Computed values

At the PET-OMAD-S (machine-learned potential) level, AlB₂Ga₂P₅ [#160] (ε_[0001] = +1%, uniaxial) shows a volume of 17 Å³ per atom.